First-principles data

According to scalar-relativistic Hartree-Fock, an isolated neutral H–Cr atom pair (lowest state found, referenced to the free atoms) (remark: not checked against measurements) has an interaction energy at a separation of 1.2 Å of 1.310 eV and an interaction energy at a separation of 1.3 Å of 0.198 eV.
According to scalar-relativistic LDA, an isolated neutral Cu–Se atom pair (lowest state found, referenced to the free atoms) (remark: not checked against measurements) has an interaction energy at a separation of 0.6 Å of 858.7 eV, an interaction energy at a separation of 0.7 Å of 499.2 eV, an interaction energy at a separation of 0.8 Å of 287.5 eV, an interaction energy at a separation of 0.9 Å of 164.0 eV, an interaction energy at a separation of 1 Å of 96.02 eV and an interaction energy at a separation of 1.1 Å of 57.57 eV.
According to scalar-relativistic PBE0, an isolated pair of neutral Sr and Tl atoms (lowest electronic state found, relative to the separate atoms) (remark: not checked against measurements; lacks spin-orbit coupling, which matters here) has an interaction energy at a separation of 1.1 Å of 178.7 eV, an interaction energy at a separation of 1.2 Å of 119.3 eV, an interaction energy at a separation of 1.3 Å of 81.25 eV, an interaction energy at a separation of 1.4 Å of 56.21 eV, an interaction energy at a separation of 1.5 Å of 39.39 eV and an interaction energy at a separation of 1.6 Å of 27.77 eV.
At the scalar-relativistic MP2 level, an isolated neutral Sc–Br atom pair (lowest state found, referenced to the free atoms) (remark: not checked against measurements) shows an interaction energy at a separation of 0.25 Å of 7974.0 eV, an interaction energy at a separation of 0.3 Å of 5202.8 eV, an interaction energy at a separation of 0.35 Å of 3601.2 eV, an interaction energy at a separation of 0.4 Å of 2561.4 eV, an interaction energy at a separation of 0.45 Å of 1795.6 eV and an interaction energy at a separation of 0.5 Å of 1293.1 eV.
According to scalar-relativistic MP2, an isolated pair of neutral Cr and Cs atoms (lowest electronic state found, relative to the separate atoms) (remark: not checked against measurements) has an interaction energy at a separation of 1.8 Å of 7.971 eV and an interaction energy at a separation of 2 Å of 3.963 eV.
According to scalar-relativistic LDA, an isolated neutral Na–Te atom pair (lowest state found, referenced to the free atoms) (remark: not checked against measurements) has an interaction energy at a separation of 2.2 Å of -1.294 eV and an interaction energy at a separation of 2.4 Å of -2.141 eV.
At the scalar-relativistic ωB97M-V level, an isolated pair of neutral He atoms (lowest electronic state found, relative to the separate atoms) (remark: the same calculation in r2SCAN missed its lab check on noble gases' repulsion below 80 eV) shows an interaction energy at a separation of 0.6 Å of 18.59 eV, an interaction energy at a separation of 0.7 Å of 12.77 eV, an interaction energy at a separation of 0.8 Å of 8.710 eV, an interaction energy at a separation of 0.9 Å of 5.899 eV, an interaction energy at a separation of 1 Å of 3.967 eV and an interaction energy at a separation of 1.1 Å of 2.650 eV.
According to scalar-relativistic PBE0, an isolated neutral Ar–Y atom pair (lowest state found, referenced to the free atoms) (remark: not checked against measurements) has an interaction energy at a separation of 2 Å of 3.745 eV, an interaction energy at a separation of 2.2 Å of 1.836 eV, an interaction energy at a separation of 2.4 Å of 0.927 eV, an interaction energy at a separation of 2.6 Å of 0.506 eV, an interaction energy at a separation of 2.8 Å of 0.304 eV and an interaction energy at a separation of 3 Å of 0.194 eV.
At the scalar-relativistic MP2 level, an isolated neutral Li–Co atom pair (lowest state found, referenced to the free atoms) (remark: not checked against measurements) shows an interaction energy at a separation of 0.7 Å of 58.61 eV, an interaction energy at a separation of 0.8 Å of 33.64 eV, an interaction energy at a separation of 0.9 Å of 19.77 eV, an interaction energy at a separation of 1 Å of 12.44 eV, an interaction energy at a separation of 1.1 Å of 8.079 eV and an interaction energy at a separation of 1.3 Å of 3.222 eV.
According to scalar-relativistic ωB97M-V, an isolated neutral Cl–Rh atom pair (lowest state found, referenced to the free atoms) (remark: not checked against measurements) has an interaction energy at a separation of 0.6 Å of 793.4 eV, an interaction energy at a separation of 0.7 Å of 480.5 eV, an interaction energy at a separation of 0.8 Å of 289.9 eV, an interaction energy at a separation of 0.9 Å of 172.4 eV, an interaction energy at a separation of 1 Å of 104.2 eV and an interaction energy at a separation of 1.1 Å of 64.03 eV.
According to scalar-relativistic CCSD(T), an isolated neutral Si–Ti atom pair (lowest state found, referenced to the free atoms) (remark: not checked against measurements) has an interaction energy at a separation of 0.45 Å of 923.1 eV, an interaction energy at a separation of 0.5 Å of 685.7 eV, an interaction energy at a separation of 0.6 Å of 409.7 eV, an interaction energy at a separation of 0.7 Å of 266.6 eV, an interaction energy at a separation of 0.8 Å of 176.8 eV and an interaction energy at a separation of 1 Å of 70.88 eV.
At the scalar-relativistic LDA level, an isolated neutral As–Kr atom pair (lowest state found, referenced to the free atoms) (remark: not checked against measurements) shows an interaction energy at a separation of 2.2 Å of 1.560 eV, an interaction energy at a separation of 2.4 Å of 1.078 eV, an interaction energy at a separation of 2.6 Å of 0.623 eV, an interaction energy at a separation of 2.8 Å of 0.255 eV, an interaction energy at a separation of 3 Å of 0.071 eV and an interaction energy at a separation of 3.25 Å of -0.027 eV.
According to scalar-relativistic Hartree-Fock, an isolated neutral Mg–Ag atom pair (lowest state found, referenced to the free atoms) (remark: not checked against measurements) has an interaction energy at a separation of 0.5 Å of 1089.5 eV, an interaction energy at a separation of 0.6 Å of 621.1 eV, an interaction energy at a separation of 0.7 Å of 376.1 eV, an interaction energy at a separation of 0.8 Å of 238.5 eV, an interaction energy at a separation of 0.9 Å of 155.1 eV and an interaction energy at a separation of 1 Å of 100.2 eV.
At the scalar-relativistic Hartree-Fock level, an isolated neutral Be–S atom pair (lowest state found, referenced to the free atoms) (remark: not checked against measurements) shows an interaction energy at a separation of 0.7 Å of 76.15 eV, an interaction energy at a separation of 0.8 Å of 51.35 eV, an interaction energy at a separation of 0.9 Å of 35.12 eV, an interaction energy at a separation of 1 Å of 23.13 eV, an interaction energy at a separation of 1.1 Å of 14.15 eV and an interaction energy at a separation of 1.2 Å of 7.801 eV.
At the scalar-relativistic ωB97M-V level, an isolated neutral Mn–In atom pair (lowest state found, referenced to the free atoms) (remark: not checked against measurements) shows an interaction energy at a separation of 0.3 Å of 7874.0 eV, an interaction energy at a separation of 0.35 Å of 5300.8 eV, an interaction energy at a separation of 0.4 Å of 3700.9 eV, an interaction energy at a separation of 0.45 Å of 2673.0 eV, an interaction energy at a separation of 0.5 Å of 1971.1 eV and an interaction energy at a separation of 0.6 Å of 1057.9 eV.
According to scalar-relativistic CCSD(T), an isolated pair of neutral Sc and Ti atoms (lowest electronic state found, relative to the separate atoms) (remark: not checked against measurements; less sure, as one determinant describes the pair poorly) has an interaction energy at a separation of 2 Å of 0.329 eV.
At the scalar-relativistic PBE0 level, an isolated neutral N–Mo atom pair (lowest state found, referenced to the free atoms) (remark: not checked against measurements) shows an interaction energy at a separation of 0.45 Å of 823.1 eV, an interaction energy at a separation of 0.5 Å of 611.2 eV, an interaction energy at a separation of 0.6 Å of 348.7 eV, an interaction energy at a separation of 0.7 Å of 199.0 eV, an interaction energy at a separation of 0.8 Å of 110.4 eV and an interaction energy at a separation of 0.9 Å of 59.90 eV.
According to scalar-relativistic MP2, an isolated neutral He–Si atom pair (lowest state found, referenced to the free atoms) (remark: not checked against measurements) has an interaction energy at a separation of 0.25 Å of 465.9 eV, an interaction energy at a separation of 0.3 Å of 331.1 eV, an interaction energy at a separation of 0.35 Å of 247.6 eV, an interaction energy at a separation of 0.4 Å of 189.8 eV, an interaction energy at a separation of 0.45 Å of 146.3 eV and an interaction energy at a separation of 0.5 Å of 112.6 eV.
According to scalar-relativistic LDA, an isolated neutral Pd–Ir atom pair (lowest state found, referenced to the free atoms) (remark: not checked against measurements; lacks spin-orbit coupling, which matters here) has an interaction energy at a separation of 1.8 Å of 0.746 eV, an interaction energy at a separation of 2 Å of -2.782 eV and an interaction energy at a separation of 2.2 Å of -3.703 eV.
According to scalar-relativistic Hartree-Fock, an isolated neutral V–Xe atom pair (lowest state found, referenced to the free atoms) (remark: not checked against measurements) has an interaction energy at a separation of 1.3 Å of 60.50 eV, an interaction energy at a separation of 1.4 Å of 42.88 eV, an interaction energy at a separation of 1.5 Å of 30.85 eV, an interaction energy at a separation of 1.6 Å of 22.40 eV, an interaction energy at a separation of 1.8 Å of 11.84 eV and an interaction energy at a separation of 2 Å of 6.229 eV.
At the scalar-relativistic LDA level, an isolated neutral Fe–Nb atom pair (lowest state found, referenced to the free atoms) (remark: not checked against measurements) shows an interaction energy at a separation of 0.25 Å of 10805.9 eV, an interaction energy at a separation of 0.3 Å of 7056.4 eV, an interaction energy at a separation of 0.35 Å of 4696.5 eV, an interaction energy at a separation of 0.4 Å of 3267.6 eV, an interaction energy at a separation of 0.45 Å of 2337.5 eV and an interaction energy at a separation of 0.5 Å of 1703.8 eV.
At the scalar-relativistic ωB97M-V level, an isolated neutral O–In atom pair (lowest state found, referenced to the free atoms) (remark: not checked against measurements) shows an interaction energy at a separation of 0.2 Å of 7381.7 eV, an interaction energy at a separation of 0.25 Å of 4563.6 eV, an interaction energy at a separation of 0.3 Å of 2984.9 eV, an interaction energy at a separation of 0.35 Å of 2060.0 eV, an interaction energy at a separation of 0.4 Å of 1482.5 eV and an interaction energy at a separation of 0.45 Å of 1087.4 eV.
At the scalar-relativistic r²SCAN level, an isolated neutral Mg–Br atom pair (lowest state found, referenced to the free atoms) (remark: not checked against measurements) shows an interaction energy at a separation of 0.2 Å of 8039.5 eV, an interaction energy at a separation of 0.25 Å of 5047.1 eV, an interaction energy at a separation of 0.3 Å of 3303.1 eV, an interaction energy at a separation of 0.35 Å of 2242.4 eV, an interaction energy at a separation of 0.4 Å of 1580.4 eV and an interaction energy at a separation of 0.45 Å of 1154.3 eV.
According to scalar-relativistic PBE0, an isolated neutral Cr–Pd atom pair (lowest state found, referenced to the free atoms) (remark: not checked against measurements) has an interaction energy at a separation of 2 Å of -0.476 eV and an interaction energy at a separation of 2.2 Å of -0.985 eV.
At the scalar-relativistic CCSD(T) level, an isolated neutral Ca–La atom pair (lowest state found, referenced to the free atoms) (remark: not checked against measurements) shows an interaction energy at a separation of 1.5 Å of 30.02 eV, an interaction energy at a separation of 1.6 Å of 21.76 eV, an interaction energy at a separation of 1.8 Å of 11.13 eV, an interaction energy at a separation of 2 Å of 5.741 eV and an interaction energy at a separation of 2.6 Å of 1.034 eV.
At the scalar-relativistic r²SCAN level, an isolated neutral Ne–K atom pair (lowest state found, referenced to the free atoms) (remark: not checked against measurements) shows an interaction energy at a separation of 0.9 Å of 69.89 eV, an interaction energy at a separation of 1 Å of 48.92 eV, an interaction energy at a separation of 1.1 Å of 35.17 eV, an interaction energy at a separation of 1.2 Å of 25.19 eV, an interaction energy at a separation of 1.3 Å of 17.69 eV and an interaction energy at a separation of 1.4 Å of 12.18 eV.
At the scalar-relativistic MP2 level, an isolated neutral P–Rb atom pair (lowest state found, referenced to the free atoms) (remark: not checked against measurements) shows an interaction energy at a separation of 0.5 Å of 1134.0 eV, an interaction energy at a separation of 0.6 Å of 637.6 eV, an interaction energy at a separation of 0.7 Å of 389.6 eV, an interaction energy at a separation of 0.8 Å of 256.0 eV, an interaction energy at a separation of 0.9 Å of 175.0 eV and an interaction energy at a separation of 1 Å of 119.0 eV.
At the scalar-relativistic Hartree-Fock level, an isolated neutral Te–Pb atom pair (lowest state found, referenced to the free atoms) (remark: not checked against measurements) shows an interaction energy at a separation of 0.9 Å of 601.6 eV, an interaction energy at a separation of 1 Å of 382.8 eV and an interaction energy at a separation of 1.1 Å of 245.3 eV.
At the scalar-relativistic LDA level, an isolated neutral Br–Ag atom pair (lowest state found, referenced to the free atoms) (remark: not checked against measurements) shows an interaction energy at a separation of 0.7 Å of 792.6 eV, an interaction energy at a separation of 0.8 Å of 486.4 eV, an interaction energy at a separation of 0.9 Å of 296.2 eV, an interaction energy at a separation of 1 Å of 179.9 eV, an interaction energy at a separation of 1.1 Å of 110.5 eV and an interaction energy at a separation of 1.2 Å of 68.50 eV.
At the scalar-relativistic PBE0 level, an isolated neutral Kr–Ir atom pair (lowest state found, referenced to the free atoms) (remark: not checked against measurements; lacks spin-orbit coupling, which matters here) shows an interaction energy at a separation of 1.1 Å of 142.6 eV, an interaction energy at a separation of 1.2 Å of 90.54 eV, an interaction energy at a separation of 1.3 Å of 57.94 eV, an interaction energy at a separation of 1.4 Å of 37.20 eV, an interaction energy at a separation of 1.5 Å of 23.84 eV and an interaction energy at a separation of 1.6 Å of 15.23 eV.
At the scalar-relativistic PBE0 level, an isolated neutral Ca–Br atom pair (lowest state found, referenced to the free atoms) (remark: not checked against measurements) shows an interaction energy at a separation of 1.2 Å of 58.39 eV, an interaction energy at a separation of 1.3 Å of 40.22 eV, an interaction energy at a separation of 1.4 Å of 27.70 eV, an interaction energy at a separation of 1.5 Å of 18.43 eV, an interaction energy at a separation of 1.6 Å of 11.71 eV and an interaction energy at a separation of 1.8 Å of 3.330 eV.
At the scalar-relativistic Hartree-Fock level, an isolated neutral Mg–Se atom pair (lowest state found, referenced to the free atoms) (remark: not checked against measurements) shows an interaction energy at a separation of 0.5 Å of 835.4 eV, an interaction energy at a separation of 0.6 Å of 490.5 eV, an interaction energy at a separation of 0.7 Å of 285.9 eV, an interaction energy at a separation of 0.8 Å of 170.8 eV, an interaction energy at a separation of 0.9 Å of 106.8 eV and an interaction energy at a separation of 1 Å of 70.02 eV.